Compound & Space group & Case & Theory & Result \\
\hline
PdLi2 & R-3m & spin-orbit: if heavy & r²SCAN & r2SCAN electron-phonon resistivity at room temperature in the lowest-resistivity direction, including any SOC correction 3.18 micro-ohm cm; resistivity along the most resistive direction divided by that along the least resistive (r²SCAN, any spin-orbit correction included) 3.64; electrical resistivity due to phonon scattering at 77 K in the Ziman approximation, using r2SCAN with any correction for spin-orbit interaction 0.51 micro-ohm cm; temperature coefficient of the phonon-limited resistivity at room temperature (r2SCAN, with any spin-orbit correction) 0.398 % per K; Drude relaxation time at room temperature 30.6 fs; plasma energy ħω_p (r2SCAN) 6.17 eV \\
In2PS & P4/mmm & spin-orbit: if heavy & r²SCAN & r2SCAN electron-phonon resistivity at room temperature in the lowest-resistivity direction, including any SOC correction 12.45 micro-ohm cm; resistivity along the most resistive direction divided by that along the least resistive (r²SCAN, any spin-orbit correction included) 1.15; electrical resistivity due to phonon scattering at 77 K in the Ziman approximation, using r2SCAN with any correction for spin-orbit interaction 1.68 micro-ohm cm; temperature coefficient of the phonon-limited resistivity at room temperature (r2SCAN, with any spin-orbit correction) 0.374 % per K; electron transport relaxation time τtr at room temperature (Drude model, r2SCAN, incl. any SOC correction) 9.8 fs; plasma energy ħω_p calculated with r2SCAN, including any SOC shift 6.04 eV \\
Mg10Sc3N2 & R-3m & spin-orbit: if heavy & r²SCAN & r2SCAN electron-phonon resistivity at room temperature in the lowest-resistivity direction, including any SOC correction 10.22 micro-ohm cm; resistivity along the most resistive direction divided by that along the least resistive (r²SCAN, any spin-orbit correction included) 10.64; electrical resistivity due to phonon scattering at 77 K in the Ziman approximation, using r2SCAN with any correction for spin-orbit interaction 1.41 micro-ohm cm; temperature coefficient of the phonon-limited resistivity at room temperature (r2SCAN, with any spin-orbit correction) 0.406 % per K; electron transport relaxation time τtr at room temperature (Drude model, r2SCAN, incl. any SOC correction) 20.5 fs; plasma energy ħω_p calculated with r2SCAN, including any SOC shift 4.04 eV \\
ScTi3B6 & Amm2 & spin-orbit: if heavy & r²SCAN & r2SCAN electron-phonon resistivity at room temperature in the lowest-resistivity direction, including any SOC correction 11.64 micro-ohm cm; resistivity along the most resistive direction divided by that along the least resistive (r²SCAN, any spin-orbit correction included) 2.92; electrical resistivity due to phonon scattering at 77 K in the Ziman approximation, using r2SCAN with any correction for spin-orbit interaction 0.65 micro-ohm cm; relative temperature coefficient of the electron-phonon resistivity, d(ln ρ)/dT, at room temperature 0.504 % per K; electron transport relaxation time τtr at room temperature (Drude model, r2SCAN, incl. any SOC correction) 17.8 fs; plasma energy ħω_p calculated with r2SCAN, including any SOC shift 3.90 eV \\
ZrSc3N4 & Cmmm & spin-orbit: if heavy & r²SCAN & r2SCAN electron-phonon resistivity at room temperature in the lowest-resistivity direction, including any SOC correction 11.13 micro-ohm cm; resistivity along the most resistive direction divided by that along the least resistive (r²SCAN, any spin-orbit correction included) 1.01; phonon contribution to the electrical resistivity at 77 K (Ziman formula) 0.39 micro-ohm cm; temperature coefficient of the phonon-limited resistivity at room temperature (r2SCAN, with any spin-orbit correction) 0.524 % per K; electron transport relaxation time τtr at room temperature (Drude model, r2SCAN, incl. any SOC correction) 17.1 fs; plasma energy ħω_p calculated with r2SCAN, including any SOC shift 5.07 eV \\
Sc3O4 & Pm-3m & spin-orbit: if heavy & r²SCAN & r2SCAN electron-phonon resistivity at room temperature in the lowest-resistivity direction, including any SOC correction 16.98 micro-ohm cm; resistivity along the most resistive direction divided by that along the least resistive (r²SCAN, any spin-orbit correction included) 1.00; electrical resistivity due to phonon scattering at 77 K in the Ziman approximation, using r2SCAN with any correction for spin-orbit interaction 0.61 micro-ohm cm; temperature coefficient of the phonon-limited resistivity at room temperature (r2SCAN, with any spin-orbit correction) 0.493 % per K; electron transport relaxation time τtr at room temperature (Drude model, r2SCAN, incl. any SOC correction) 14.4 fs; plasma energy ħω_p calculated with r2SCAN, including any SOC shift 4.48 eV \\
Zr2Si & I4/mcm & spin-orbit: if heavy & r²SCAN & r2SCAN electron-phonon resistivity at room temperature in the lowest-resistivity direction, including any SOC correction 12.08 micro-ohm cm; resistivity along the most resistive direction divided by that along the least resistive (r²SCAN, any spin-orbit correction included) 2.59; phonon contribution to the electrical resistivity at 77 K (Ziman formula) 2.44 micro-ohm cm; temperature coefficient of the phonon-limited resistivity at room temperature (r2SCAN, with any spin-orbit correction) 0.380 % per K; electron transport relaxation time τtr at room temperature (Drude model, r2SCAN, incl. any SOC correction) 18.9 fs; plasma energy ħω_p calculated with r2SCAN, including any SOC shift 3.55 eV \\
perovskite NiCaH3 & - & spin-orbit: if heavy & r²SCAN & r2SCAN electron-phonon resistivity at room temperature in the lowest-resistivity direction, including any SOC correction 2.64 micro-ohm cm; resistivity along the most resistive direction divided by that along the least resistive (r²SCAN, any spin-orbit correction included) 1.00; phonon contribution to the electrical resistivity at 77 K (Ziman formula) 0.13 micro-ohm cm; temperature coefficient of the phonon-limited resistivity at room temperature (r2SCAN, with any spin-orbit correction) 0.801 % per K; electron transport relaxation time τtr at room temperature (Drude model, r2SCAN, incl. any SOC correction) 67.8 fs; plasma energy ħω_p calculated with r2SCAN, including any SOC shift 5.23 eV \\
Sc2MgO & R-3m & - & r²SCAN & r2SCAN electron-phonon resistivity at room temperature in the lowest-resistivity direction, including any SOC correction 46.08 micro-ohm cm \\
Sc4GaO & Cmcm & - & r²SCAN & r2SCAN electron-phonon resistivity at room temperature in the lowest-resistivity direction, including any SOC correction 78.21 micro-ohm cm \\
La3As2Se & Immm & spin-orbit: if heavy & r²SCAN & r2SCAN electron-phonon resistivity at room temperature in the lowest-resistivity direction, including any SOC correction 21.08 micro-ohm cm; resistivity along the most resistive direction divided by that along the least resistive (r²SCAN, any spin-orbit correction included) 1.06; electrical resistivity due to phonon scattering at 77 K in the Ziman approximation, using r2SCAN with any correction for spin-orbit interaction 3.60 micro-ohm cm; temperature coefficient of the phonon-limited resistivity at room temperature (r2SCAN, with any spin-orbit correction) 0.356 % per K; electron transport relaxation time τtr at room temperature (Drude model, r2SCAN, incl. any SOC correction) 17.0 fs; plasma energy ħω_p calculated with r2SCAN, including any SOC shift 3.64 eV \\
Ga2Tc4Nb3 & I4/mmm & spin-orbit: if heavy & r²SCAN & r2SCAN electron-phonon resistivity at room temperature in the lowest-resistivity direction, including any SOC correction 12.16 micro-ohm cm; resistivity along the most resistive direction divided by that along the least resistive (r²SCAN, any spin-orbit correction included) 3.66; electrical resistivity due to phonon scattering at 77 K in the Ziman approximation, using r2SCAN with any correction for spin-orbit interaction 1.92 micro-ohm cm; temperature coefficient of the phonon-limited resistivity at room temperature (r2SCAN, with any spin-orbit correction) 0.376 % per K; electron transport relaxation time τtr at room temperature (Drude model, r2SCAN, incl. any SOC correction) 19.7 fs; plasma energy ħω_p calculated with r2SCAN, including any SOC shift 3.94 eV \\
ScYCa4N4 & P2/m & - & r²SCAN & r2SCAN electron-phonon resistivity at room temperature in the lowest-resistivity direction, including any SOC correction 5.75 micro-ohm cm; weight resistivity due to phonon scattering (T = 300 K) 26.9 μΩ cm g/cm³ \\
Ga3Rh2Li & P-3m1 & spin-orbit: if heavy & r²SCAN & r2SCAN electron-phonon resistivity at room temperature in the lowest-resistivity direction, including any SOC correction 16.05 micro-ohm cm; resistivity along the most resistive direction divided by that along the least resistive (r²SCAN, any spin-orbit correction included) 1.61; electrical resistivity due to phonon scattering at 77 K in the Ziman approximation, using r2SCAN with any correction for spin-orbit interaction 3.44 micro-ohm cm; temperature coefficient of the phonon-limited resistivity at room temperature (r2SCAN, with any spin-orbit correction) 0.353 % per K; electron transport relaxation time τtr at room temperature (Drude model, r2SCAN, incl. any SOC correction) 7.8 fs; plasma energy ħω_p calculated with r2SCAN, including any SOC shift 5.83 eV \\
Be3Co4Si & Im-3m & spin-orbit: if heavy & r²SCAN & r2SCAN electron-phonon resistivity at room temperature in the lowest-resistivity direction, including any SOC correction 4.00 micro-ohm cm; resistivity along the most resistive direction divided by that along the least resistive (r²SCAN, any spin-orbit correction included) 1.00; electrical resistivity due to phonon scattering at 77 K in the Ziman approximation, using r2SCAN with any correction for spin-orbit interaction 0.29 micro-ohm cm; temperature coefficient of the phonon-limited resistivity at room temperature (r2SCAN, with any spin-orbit correction) 0.432 % per K; electron transport relaxation time τtr at room temperature (Drude model, r2SCAN, incl. any SOC correction) 39.1 fs; plasma energy ħω_p calculated with r2SCAN, including any SOC shift 5.59 eV \\
GaTi2C MAX phase & - & spin-orbit: if heavy & r²SCAN & r2SCAN electron-phonon resistivity at room temperature in the lowest-resistivity direction, including any SOC correction 10.80 micro-ohm cm; resistivity along the most resistive direction divided by that along the least resistive (r²SCAN, any spin-orbit correction included) 4.91; electrical resistivity due to phonon scattering at 77 K in the Ziman approximation, using r2SCAN with any correction for spin-orbit interaction 1.55 micro-ohm cm; temperature coefficient of the phonon-limited resistivity at room temperature (r2SCAN, with any spin-orbit correction) 0.419 % per K; electron transport relaxation time τtr at room temperature (Drude model, r2SCAN, incl. any SOC correction) 22.3 fs; plasma energy ħω_p (r2SCAN) 3.87 eV \\
Sc3BeB3S & P3m1 & spin-orbit: if heavy & r²SCAN & r2SCAN electron-phonon resistivity at room temperature in the lowest-resistivity direction, including any SOC correction 28.55 micro-ohm cm; resistivity along the most resistive direction divided by that along the least resistive (r²SCAN, any spin-orbit correction included) 2.02; electrical resistivity due to phonon scattering at 77 K in the Ziman approximation, using r2SCAN with any correction for spin-orbit interaction 1.50 micro-ohm cm; relative temperature coefficient of the electron-phonon resistivity, d(ln ρ)/dT, at room temperature 0.494 % per K; electron transport relaxation time τtr at room temperature (Drude model, r2SCAN, incl. any SOC correction) 11.3 fs; plasma energy ħω_p calculated with r2SCAN, including any SOC shift 3.55 eV \\
CuNi4Co3Si16 & R-3m & spin-orbit: if heavy & r²SCAN & r2SCAN electron-phonon resistivity at room temperature in the lowest-resistivity direction, including any SOC correction 9.65 micro-ohm cm; resistivity along the most resistive direction divided by that along the least resistive (r²SCAN, any spin-orbit correction included) 1.03; electrical resistivity due to phonon scattering at 77 K in the Ziman approximation, using r2SCAN with any correction for spin-orbit interaction 1.01 micro-ohm cm; temperature coefficient of the phonon-limited resistivity at room temperature (r2SCAN, with any spin-orbit correction) 0.411 % per K; electron transport relaxation time τtr at room temperature (Drude model, r2SCAN, incl. any SOC correction) 24.1 fs; plasma energy ħω_p calculated with r2SCAN, including any SOC shift 4.55 eV \\